orthorhombic Ru$_3$Ni (Imm2) by DFT (PBEsol) => lowest ω$_{opt}$(Γ) (< 0 if imaginary) 145.8 cm^-1
monoclinic Cu$_2$HgSnS$_3$Te (Cm) by DFT (PBEsol) => average volume per atom 22.8 Å³ per atom
SrCaSc4O8 (Amm2), on the lattice of SrCaY4O8 by mBJ => calculated direct gap E$_g$,dir 4.304 eV
trigonal MgMn$_2$O$_8$ (P$\bar{3}$m1) by HLE17 (remark: doubtful) => reciprocal of the direction-averaged inverse hole effective mass 4.096 m_0
orthorhombic LuSiNO$_2$ (Imma), on the lattice of LuTiNO2 by r2SCAN meta-GGA => electron effective mass 0.62 m_0
rhombohedral Ga$_6$AlP$_6$Sb (R3m) by HSE06 hybrid DFT => calculated VBM–CBM gap 0.64 eV
rhombohedral PbVF$_6$ (R$\bar{3}$) by HSE06 hybrid DFT => magnetization M 0.12 μB per atom
orthorhombic Cu$_2$CdGeS$_4$ (Ama2) by MACE-MPA-0 (machine-learned potential) => lowest ω$_{opt}$(Γ) (< 0 if imaginary) -145.6 cm^-1
LaTeSe2O (P4/nmm) by DFT-LDA (remark: doubtful: it includes the strain energy of another functional's geometry) => enthalpy of formation -1.69 eV atom⁻¹
monoclinic Pb$_5$MgSe$_6$ (C2/m) by HSE06 hybrid DFT => average volume per atom 27.9 Å³ per atom
orthorhombic SrNiGe$_2$ (Cmcm), -1.2% biaxial strain in the (010) plane by r2SCAN meta-GGA => DOS within ~0.2 eV of E$_F$ 0.473 states/eV per atom, E$_{strain}$ 2.144 meV per atom, mean in-plane stress (negative in compression) -1.420 GPa
trigonal TaNb$_6$WC$_4$ (P3m1), -1% biaxial strain in the (0001) plane by HSE06 hybrid DFT => average volume per atom 13.5 Å³ per atom
tetragonal CuF$_2$ (P4$_2$/mnm) by PBEsol+U => DOS within ~0.2 eV of E$_F$ 0.518 states/eV per atom
orthorhombic AgCu$_2$ (Cmcm) by EAM (force field) => average volume per atom 14.0 Å³ per atom
cubic CdHfPd$_2$ (Fm$\bar{3}$m) by HSE06 hybrid DFT => average volume per atom 17.4 Å³ per atom
cubic Zn$_3$GeO (Pm$\bar{3}$m) by HSE06 hybrid DFT => average volume per atom 14.6 Å³ per atom
CdMg3S4 (Pmm2) by r2SCAN meta-GGA => photon energy at which the absorption coefficient reaches 10 μm⁻¹ 4.168 eV, reflectance R at λ = 589 nm 13.74 %, refractive index at 589 nm 2.178, extinction coefficient k at 589 nm 0.000, refractive index at 193 nm 2.553, extinction coefficient k at 193 nm 1.432
monoclinic ordered C$_2$Se$_{0.5}$S$_{2.5}$ (Pc), at 2 GPa by SOGGA11-X => calculated VBM–CBM gap 3.14 eV
Ag5Li3 (P4/mmm), -1% biaxial strain in the (110) plane by HSE06 hybrid DFT => DOS within ~0.2 eV of E$_F$ 0.279 states/eV per atom
orthorhombic ordered In$_{0.5}$Al$_{1.5}$NAs (Cmm2), on the lattice of InGa3N2As2 by DFT (PBEsol) => average nearest-neighbor distance 2.134 Å, average of the 2 shortest interatomic distances from the Al site 1.993 Å
trigonal CaBAsO$_5$ (P3$_1$21) by HSE06 hybrid DFT => calculated direct gap E$_g$,dir 5.256 eV
Ga2PAs (Cm) by r2SCAN meta-GGA => lowest ω$_{opt}$(Γ) (< 0 if imaginary) 69.96 cm^-1, average high-frequency dielectric constant 10.35, orientationally averaged refractive index in the long-wavelength limit 3.218
orthorhombic Cu$_2$ZnSnS$_4$ (Ama2) by PET-MAD-S 1.6 (machine-learned potential) => ΔE vs. I$\bar{4}$ order 90.21 meV per atom
monoclinic ordered In$_{0.4}$Ga$_{0.6}$P (Cm), -1.2% uniaxial strain along [010] by DFT (PBEsol) => average volume per atom 21.9 Å³ per atom
tetragonal CrPt$_2$Ni (I$\bar{4}$m2) by DFT (PBEsol) => average volume per atom 13.2 Å³ per atom
monoclinic Sr$_3$Al$_2$Sn$_4$ (C2/m) by HISS => average volume per atom 29.5 Å³ per atom
orthorhombic WCu$_3$ (Immm) by TM => DOS within ~0.4 eV of E$_F$ 0.599 states/eV per atom
orthorhombic VCo$_2$ (Immm), on the lattice of VPt2 by DFT (PBEsol) (remark: doubtful) => magnetization M 0.66 μB per atom
InF, two-dimensional crystal by DFT-LDA => average two-dimensional elastic modulus E$_{2D}$ 20.81 N/m
rhombohedral V$_9$Cr$_4$ (R$\bar{3}$m) by PET-OMat-S (machine-learned potential) => bulk modulus K 176 GPa
rhombohedral MgCd$_2$Sn$_2$Se$_5$ (R$\bar{3}$m), R-3m order with 20% unlike pairs by PET-OMAD-S (machine-learned potential) => enthalpy of formation -0.60 eV atom⁻¹
tetragonal ordered Cd$_{0.5}$Hg$_{0.5}$BeS$_2$ (I$\bar{4}$2m) by MACE-MPA-0 (machine-learned potential) => enthalpy of formation -0.63 eV atom⁻¹